Crystal  Space group  Case  Functional  Remark  Surface energy [J/m²]
Cu3MoAsSe3  Pma2  (011) facet  DFT-r2SCAN  may be polar  0.6